Calculated properties

r2SCAN predicts that orthorhombic MnFe2Ga3 (#65) has a net magnetization of 1.14 μB/atom.
LDA gives D019 WCo3 (#194) a net magnetization of 0.15 μB/atom.
HISS gives orthorhombic CoPdAgIn (#47) (+4.5% [001]/[010] shear strain) a net magnetization of 0.48 μB/atom.
HSE06 gives orthorhombic Cs2CoRhS4 (#44) a net magnetization of 0.25 μB/atom.
PBEsol+SOC gives triclinic Ti4CoIrAl4 (#2) a net magnetization of 0.07 μB/atom.
r2SCAN-L gives hexagonal AuNiO2 (#194) a net magnetization of 0.25 μB/atom.
LDA+U gives monoclinic Na3TiCo2O6 (#12) a net magnetization of 0.58 μB/atom.
r2SCAN predicts that tetragonal CuCoP (#129) has a net magnetization of 0.15 μB/atom.
LDA predicts that tetragonal Ir2CoGa (#123) (remark: not the ground state) has a net magnetization of 0.30 μB/atom.
BEEF-vdW gives Ba2V2Se2OF2 (I4/mmm) (remark: not the ground state) a net magnetization of 0.63 μB/atom.
PBEsol predicts that spinel MgV2O4 (#227) (+2% (001) biaxial strain) (remark: not the ground state) has a net magnetization of 0.55 μB/atom.
LDA gives L10 CoPd (remark: not the ground state) a net magnetization of 0.00 μB/atom. Experiment gives CoPd (Fm-3m) a saturation moment per atom of 1.16 μB (extrapolated to 0 K and infinite field, magnetic induction).
r2SCAN gives tetragonal EuIr2Ge2 (#139) (at the lattice parameters of CaIr2Ge2) a net magnetization of 1.38 μB/atom.
HSE06 gives rhombohedral ZrTaFeAl3 (#160) a net magnetization of 0.53 μB/atom.
TM predicts that L21 MnCu2Sb has a net magnetization of 0.96 μB/atom.
r2SCAN gives rhombohedral ScSbFe2O6 (#146) (at the lattice parameters of ScSbNi2O6) a net magnetization of 0.80 μB/atom.
WC predicts that tetragonal LaPdMnGe2 (#119) (+2% (110) biaxial strain) has a net magnetization of 0.77 μB/atom.
HLE17 predicts that MnCo2Pd (P4mm) has a net magnetization of 1.92 μB/atom.
r2SCAN+rVV10 predicts that trigonal ZrV2S4Se2 (#164) (-2.25% (0001) biaxial strain) has a net magnetization of 0.23 μB/atom.
rev-vdW-DF2+U predicts that triclinic copper metavanadate (CuV2O6) (#2) has a net magnetization of 0.11 μB/atom.
HSE06 gives tetragonal InGdPtGe2 (#119) a net magnetization of 1.45 μB/atom.
LDA+U predicts that tetragonal Li2GaVO4 (#82) has a net magnetization of 0.25 μB/atom.
LDA gives monoclinic Ca2RuPtO6 (#12) a net magnetization of 0.16 μB/atom.
PBEsol predicts that tetragonal Co2PdPt5 (#139) (under uniaxial strain of -1.2% in the [001] direction) has a net magnetization of 0.72 μB/atom.